First-principles data

With r²SCAN, we obtain for monoclinic Ba2In3Pd [Cm] a field gradient Vzz (Pd) of 6.18 ×10²¹ V/m², a field gradient's asymmetry (Pd) of 0.83, a quadrupole coupling size (Pd) of 98.6 MHz and a highest NQR line (Pd) of 26.8 MHz.
Calculations on NaLiTlBr3 [P21/m] with r2SCAN+rVV10 yield a mean Bader charge (Na) of 0.87 e, a mean Bader charge (Li) of 0.89 e, a mean Bader charge (Tl) of 0.69 e and a mean Bader charge (Br) of -0.82 e.
With r²SCAN, we obtain for SrPdAuGa2 [P4/nmm] a resistivity times mean free path along worst axis of 31.7 ×10⁻¹⁶ Ω m².
Calculations on orthorhombic Hg2InRbS4 [I222] with r2SCAN+rVV10 yield a quadrupole coupling size (In) of 40.7 MHz, a highest NQR line (In) of 6.78 MHz, a field gradient Vzz (S) of -14.1 ×10²¹ V/m², a field gradient's asymmetry (S) of 0.76, a quadrupole coupling size (S) of 23.6 MHz and a highest NQR line (S) of 12.9 MHz.